First-principles data

| Formula | Symmetry | System | Method | Remark | Relative conductivity σ/σ_bulk (constant-τ approximation, same τ for both) |
|---|---|---|---|---|---|
| Al3Sc | Pm-3m | free-standing 0.71 nm thick (111) film, 3 atomic layers, with 3.5 O atoms/nm² adsorbed in an ordered layer on the top face, 300 K, current along [1-21] | PBEsol on rescaled r²SCAN geometries | not checked against measurements | 0.339 |
| Au | Fm-3m | free-standing 1.47 nm diameter [111] nanowire, 69 atoms per repeat, 300 K, current along the wire | r²SCAN | not checked against measurements | 0.438 |